Simulation summary

Se on C's site in 4H-SiC [P63mc] (4H polytype, hexagonal (h) C site, neutral, 1e20 defects/cm³) was studied in PBEsol (partly with r2SCAN force constants) + T-matrix and Boltzmann transport (remark: the same calculation in r2SCAN missed its lab check; from a small supercell, whose images affect the defect strongly), where its mean phonon-defect scattering rate τ⁻¹ at a frequency of 2 THz equals 0.87 ns⁻¹, its mean phonon-defect scattering rate τ⁻¹ at a frequency of 3 THz equals 7.9 ns⁻¹, its mean phonon-defect scattering rate τ⁻¹ at a frequency of 4 THz equals 110 ns⁻¹, its mean phonon-defect scattering rate τ⁻¹ at a frequency of 6 THz equals 140 ns⁻¹, its mean phonon-defect scattering rate τ⁻¹ at a frequency of 8 THz equals 110 ns⁻¹ and its mean phonon-defect scattering rate τ⁻¹ at a frequency of 12 THz equals 110 ns⁻¹.